Calculated properties

monoclinic TiNi$_{3}$Si$_{8}$ (C2/m) / OFR2 / N(E) within ~0.4 eV of E$_{F}$ 0.386 states/eV per atom
orthorhombic Sr$_{2}$MgRh$_{4}$Ge$_{3}$ (C222), Al substitutional on Ge (4-fold site), sublattice concentration 1/9 / HSE06 / N(E) within ~0.4 eV of E$_{F}$ 0.309 states/eV per atom
monoclinic InGa$_{3}$N$_{2}$Sb$_{2}$ (C2), Cd substitutional on In, sublattice concentration 1/4 / GAM / N(E) within ~0.4 eV of E$_{F}$ 0.201 states/eV per atom
hexagonal Sc$_{5}$Si$_{3}$ (P6$_{3}$/mcm), Ba substitutional on Sc (8-fold site), sublattice concentration 1/20 / PBEsol / N(E) within ~0.4 eV of E$_{F}$ 0.679 states/eV per atom